Calculated properties

CaMg2Sb2 [I4/mmm]; SG4; c11 78.59 GPa; c12 19.88 GPa; c13 21.72 GPa; c33 78.68 GPa; c44 -9.00 GPa; highest zone-center phonon frequency of the computed cell 277.7 cm^-1
HfTaMn2 [P4/mmm]; PBEsol+DMFT; largest screened d-shell local moment in the paramagnetic phase 0.286 μ_B; largest equal-time local magnetic moment of any d shell 1.843 μ_B; QP mass enhancement 1.349
GdTi2Ir2 [I4/mmm]; MACE-MPA-0 (machine-learned potential); c44 30.35 GPa; highest zone-center phonon frequency of the computed cell 285.4 cm^-1; isotropic Poisson ratio (VRH) 0.380; longitudinal sound velocity v_l (polycrystalline) 4.114 km/s; isotropic aggregate V_S 1.812 km/s; Debye temperature (elastic) 225.6 K
Fe3AlGe2 [P4/mmm]; DFT (PBEsol); atomic volume 11.6 Å3/atom
CuPdAu2Ni2Sn4 [P3m1], superlattice with 1/1 periodicity; optPBE-vdW (remark: doubtful: it includes the strain energy of another functional's geometry); ΔE_f -0.12 eV atom⁻¹
nickel carbide [P6_322]; DFT (r2SCAN); ΔE_f 0.04 eV atom⁻¹ [expt.: Ni3C (R-3c): formation enthalpy = 38.5 kJ/mol (298 K)]
Nb4Co6SiGe [P-3m1], superlattice with 1/1 periodicity; MACE-MPA-0 (machine-learned potential); atomic volume 13.0 Å3/atom
Ta3Zn [Pm-3n]; MS-B86bl (remark: doubtful: it includes the strain energy of another functional's geometry); ΔE_f 0.09 eV atom⁻¹